Simulation summary

r2SCAN with semicore states run on amorphous InZnO_x (In/Zn = 1/3), O atom (bonded to 3 In and 1 Zn at 2.04 to 2.14 Å), defect-free, quenched sample 1 (remark: such values missed their lab check; a learned potential made the glass) finished: ¹⁷O quadrupole coupling C_Q (eQV_zz/h) = -1.78 MHz
harmonic transition-state theory on rev-vdW-DF2 run on elementary step CHCC* + * → CH* + C2* on Ru(10-15) (remark: this method missed its lab check on barriers) finished: base-10 logarithm of the forward reaction rate constant in s⁻¹ at 200 °C = 2.0, base-10 logarithm of the forward reaction rate constant in s⁻¹ at 300 °C = 3.9, base-10 logarithm of the forward reaction rate constant in s⁻¹ at 400 °C = 5.2, log10 of the reverse rate constant in s⁻¹ at 300 °C, per site at unit coverages = -1.8
DFT-r2SCAN run on amorphous In2O3, O atom (bonded to 3 In; 3.47 Å from the defect) at interstitial H (charge -1; as a hydroxyl; nearest metals In at 2.6 Å, In at 2.7 Å, In at 2.8 Å, In at 2.9 Å and In at 2.9 Å) (remark: such values missed their lab check; a learned potential made the glass; it may ionize in a larger cell; metals trap two of the electrons, and in HSE06 such forms are almost never as stable as charge +1; includes a lasting rearrangement of the glass) finished: ¹⁷O quadrupole coupling C_Q (eQV_zz/h) = 4.04 MHz, asymmetry parameter η of the electric field gradient tensor = 0.57
RPBE run on nitrogen adatom on iron (100) finished: minimum adatom–Fe distance in the ground-state adsorption geometry = 1.96 Å, perpendicular height over the clean surface's highest atom, in the most favorable site = 0.43 Å, Bader charge at the lowest-energy site = -1.30 e, adatom local spin magnetic moment, magnitude, by Hirshfeld analysis at the energetically most favorable site = 0.00 μB
RPBE ΔSCF on r2SCAN+rVV10 geometries run on pristine copper (111) substrate, C atom (in C2H5; bonded to 2 H and C, and to 3 Cu of the surface) of reacted ZnEt2 (split into C2H5Zn (on Cu) and C2H5 (on Cu)), coverage 0.67 per nm² (remark: not checked against measurements; other products may be lower) finished: core-level C 1s binding-energy shift (relative to C bonded to 2 H, C and Zn in gaseous ZnEt2, after adding the adsorbate-free surface's work function) = -1.06 eV
r2SCAN+rVV10//rev-vdW-DF2 run on I adlayer on the Si-terminated C54 TiSi2(111) surface, 1.36 nm² cell (remark: not checked against measurements) finished: E_f per adsorbate at 0.7 nm⁻² (average, referenced to I2(g)) = -1.41 eV, E_f per adsorbate at 2.2 nm⁻² (average, referenced to I2(g)) = -1.39 eV, E_f per adsorbate at 3.7 nm⁻² (average, referenced to I2(g)) = -1.43 eV, E_f per adsorbate at 4.4 nm⁻² (average, referenced to I2(g)) = -1.43 eV, E_f per adsorbate at 5.1 nm⁻² (average, referenced to I2(g)) = -1.34 eV, E_f per adsorbate at 5.9 nm⁻² (average, referenced to I2(g)) = -1.30 eV
r2SCAN+rVV10 run on SiO2(101) (α-cristobalite, 4.9 single silanols/nm²), gain peak (mostly the bend of OH bonded to Mo and Si) in the infrared difference spectrum (after less before, reacting groups only, field normal to the surface, 20 cm-1 line width) of the step Mo(CO)6 → Mo(CO)5* + CO, 1.6 nm² cell (remark: such values missed their lab check in r2SCAN+rVV10; the product may have lower forms) finished: harmonic vibrational wavenumber ν̃ = 1129 cm-1
r2SCAN+rVV10 run on wurtzite-structure GaN containing 4.17 at.% calcium and 4.17 at.% silicon relative to total cations, stress-free, one quasi-random Ga44Ca2Si2N48 cell finished: volume per cation = 22.84 Å3, lattice parameter ratio c/a = 1.627, internal parameter u averaged over the cell = 0.3770
DFT-HSE06 run on α-Al2O3 (R-3c), P on O's site finished: nearest-neighbour P–Al distance, charge state -1 = 2.08 Å, P displacement from the ideal lattice site, charge state -1 = 0.13 Å
r2SCAN ΔSCF run on InGaZnO4 (indium gallium zinc oxide) (P2/m, #10), Nb-for-Ga substitution, Ga and Zn ordered in rows, charge +2, atom: O with 1 Nb at 1.84 Å and 2 Zn at 2.04 Å, 1.8 Å from the defect (remark: such values missed their lab check) finished: ΔE_B(O 1s) relative to the same site in the perfect lattice = 1.39 eV, O 1s binding energy minus its site-averaged value in the defect-free lattice = 1.46 eV, initial-state term of ΔE_B(O 1s) (defective minus perfect crystal, same site) = 1.61 eV, final-state relaxation contribution to the O 1s BE shift from the perfect-lattice value at the same site = -0.22 eV
DFT-r2SCAN run on a-InGaZnO (In:Ga:Zn = 1:1:2), O atom (bonded to 2 In and 2 Zn; to 1 In and 2 Zn without the defect; 3.06 Å from the defect) at an O vacancy holding one H (charge +1; as H on metal; the missing O was bonded to 2 In and 2 Zn; nearest metals In at 1.9 Å, Zn at 2.5 Å, In at 2.6 Å, Zn at 3.0 Å and Zn at 3.4 Å) (remark: such values missed their lab check; a learned potential made the glass) finished: ¹⁷O quadrupole coupling C_Q (eQV_zz/h) = 4.83 MHz, asymmetry parameter η of the electric field gradient tensor = 0.19
harmonic transition-state theory on optB88-vdW//rev-vdW-DF2 run on Al(CH3)2(a) → Al(CH3)(a) + CH3(a), IrAl(110), Al/Ir termination (remark: the same calculation in rev-vdW-DF2 missed its lab check on barriers) finished: base-10 logarithm of the forward reaction rate constant in s⁻¹ at 200 °C = 10.4, base-10 logarithm of the forward reaction rate constant in s⁻¹ at 300 °C = 10.8, base-10 logarithm of the forward reaction rate constant in s⁻¹ at 400 °C = 11.1, log10 of the reverse rate constant in s⁻¹ at 300 °C, per site at unit coverages = 6.1
r2SCAN+rVV10 run on amorphous MoO3 surface bearing 4.1 OH groups per square nanometer, a model of the native oxide on Mo metal, reaction OH* + H2 → H* + H2O, 1.46 nm² cell (remark: this method missed its lab check on barriers; a higher saddle may lie on the way; a lower path may exist; one patch of a glass that a learned potential made) finished: energy barrier with respect to the adsorbed state = 1.32 eV, energy of the transition state with respect to the separated reactants = 1.20 eV
r2SCAN ΔSCF on r2SCAN+rVV10 geometries run on (111) surface of iridium with 25% of its fcc hollows occupied by oxygen in a 2×2 superstructure, Ta atom (in C10H28N5Ta; bonded to 5 N, and to O of the surface) of reacted Ta(NMe2)5 (split into C10H28N5Ta (on Ir and O) and 2 × H (on Ir)), coverage 0.98 per nm² (remark: not checked against measurements; other products may be lower; less sure for a transition metal in a compound) finished: core-level Ta 4f7/2 binding-energy shift (relative to Ta bonded to 5 N in gaseous Ta(NMe2)5, after adding the adsorbate-free surface's work function) = 0.70 eV, initial-state part of the Ta 4f7/2 shift (relative to Ta bonded to 5 N in gaseous Ta(NMe2)5, after adding the adsorbate-free surface's work function) = 2.42 eV, final-state (screening) part of the Ta 4f7/2 shift (relative to Ta bonded to 5 N in gaseous Ta(NMe2)5, after adding the adsorbate-free surface's work function) = -1.72 eV
r2SCAN+rVV10 with HSE06 band edges run on 2H-molybdenum(IV) telluride (P63/mmc, #194), Y-for-Mo substitution (remark: a charge may not be stable; less sure for a partly filled d or f shell; this method missed its lab check) finished: triple acceptor level (2-/3-) above E_v = 1.07 eV, triple acceptor level (2-/3-) below E_c = 0.11 eV
LC-ωPBE-D3(BJ)/SMD//B3LYP-D4 run on Ge–O bond cleavage in Ge(OH)3-OGeH3 (a cluster model of GeO2) by HCl in aqueous solution, 3 further explicit waters, etchant at 1 mol/L, its parts already together, associative path (remark: this method missed its lab check; the change with temperature is unreliable) finished: log₁₀(k_TST/s⁻¹) per bond (80 °C, [preassociated etchant] = 1 M) = 6.6